{"compound": "Ru2IrCo", "space_group": "P-6m2", "system": "(11-20) surface, 5.3 Å film", "method": "HSEsol", "magnetic moment [μB per atom]": 1.22}
{"compound": "Al4CoNiRu2", "space_group": "I4/mmm, tetragonal", "method": "TM", "density of states within about 0.2 eV of the Fermi level [states/eV per atom]": 0.489}
{"compound": "AgBiSn(11-20) surface", "space_group": "R-3m, rhombohedral", "system": "6.7 Å film", "method": "DFT (r2SCAN)", "remark": "doubtful", "density of states within about 0.2 eV of the Fermi level [states/eV per atom]": 0.294}
{"compound": "NiSiTa", "space_group": "R-3m, rhombohedral", "system": "substitutional Ge on the Si site, 1 in 8", "method": "DFT (r2SCAN)", "density of states within about 0.4 eV of the Fermi level [states/eV per atom]": 0.508}